First-principles data

Q: What does PBEsol give for La3LuO6 in P3m1?
A: The softest optical mode frequency at q = 0 (negative if unstable) is 59.09 cm⁻¹.

Q: What does r2SCAN give for Zn2BeS3 in Imm2, orthorhombic?
A: The softest optical mode frequency at q = 0 (negative if unstable) is 94.48 cm⁻¹, the lattice thermal conductivity (κxx + κyy + κzz)/3 at 300 K is 20.54 W/mK and the directionally averaged lattice thermal conductivity at 300 K without isotope scattering is 21.86 W/mK.